## amorphous Ga-Zn oxide (Ga:Zn = 5:1), Ga atom (bonded to 4 O; 2.59 Å from the defect) at interstitial H (charge +1; as a hydroxyl; nearest metals Ga at 2.3 Å, Ga at 2.4 Å, Ga at 2.5 Å, Ga at 2.6 Å and Ga at 3.4 Å)
LAK on r²SCAN geometries results
remark: such values missed their lab check; a learned potential made the glass; includes a lasting rearrangement of the glass
quadrupole coupling C_Q of ⁷¹Ga: 22.9 MHz

## amorphous In-Ga-Zn oxide (In:Ga:Zn = 1:3:2), Ga atom (bonded to 5 O; to 4 O without the defect; 2.81 Å from the defect) at an O vacancy (charge +2; the missing O was bonded to 1 In and 2 Ga; nearest metals In at 2.2 Å, Ga at 2.4 Å, Ga at 2.8 Å, Ga at 2.9 Å and Zn at 3.0 Å)
LAK on r²SCAN geometries results
remark: such values missed their lab check; a learned potential made the glass; the sign means little, as η is near 1
quadrupole coupling C_Q of ⁷¹Ga: 14.0 MHz